First-principles data

Q: What does r²SCAN give for Cr<sub>6</sub>GaGe (space group #200) (+2.4% biaxial strain in the (001) plane)?
A: The mean atomic volume is 12.1 Å³/atom.